Computed values

Rb2ZnO2 in Ibam by r2SCAN+D3(BJ) (remark: without LO-TO splitting) → ω_max(Γ) 486 cm-1
monoclinic Y2CuAl3 in Cm by PBEsol (remark: without LO-TO splitting) → ω_max(Γ) 353 cm-1